Calculated properties

Calculations on TiNi2Si3 [I4/mmm, #139] with AM05 (remark: doubtful: it includes the strain energy of another functional's geometry) yield a formation energy of -0.63 eV/atom.

With DFT-LDA, we obtain for a nanosheet of SnSb3Te6 [Cm, #8] (thickness of 2 layers) a density of states within about 0.2 eV of the Fermi level of 0.363 states/eV per atom.

Calculations on a thin film exposing the (001) face of In2HfO5 (roughly 11 angstroms thick, using the ordered phase's crystallographic axes, outermost indium atoms replaced by vanadium) with vdW-DF yield a magnetic moment of 0.25 μB/atom.

Calculations on a neutral Ta vacancy defect (VTa) (site 2 of 2) in Ta3Nb5 [P4/mmm, #123] (32-atom simulation cell) with r2SCAN meta-GGA yield a mean outward shift of the defect site's first shell of neighbours of -0.058 Å and a largest shift of a host atom of 0.087 Å.